Simulation summary

Calculations on the Mn interstitial (Mn_i) in zincblende Ge0.5Si0.5 with r2SCAN with HSE06 band edges (remark: a lower state may be missing) yield a lowest stable charge state of 0.00 e. Calculations on substitutional Bi on the Mo site (BiMo) in 2H-molybdenum disulphide (space group P63/mmc) with HSE06 hybrid DFT (remark: a charge may not be stable; this method missed its lab check) yield a lowest stable charge state of -2 e. With DD-RSH-CAM, we obtain for Bi on Al's site in InAl7N8 (space group Cm) (an ordered alloy, on the 2a site with 4 N neighbours at a mean 1.91 Å) (remark: a charge may not be stable) a lowest stable charge state of -2 e. With r2SCAN with HSE06 band edges, we obtain for the Cr interstitial (Cr_i) in rhombohedral LN (space group R3c) (remark: a lower state may be missing; a further charge may be stable) a lowest stable charge state of 1 e.